Cu3Y2AlO6 (space group C2/m) by MACE-MPA-0 (machine-learned potential) (remark: doubtful: the cell and its end members may not have kept one structure) → CuAlO2–CuYO2 mixing energy (R-3m endmembers as reference) 70.31 meV per atom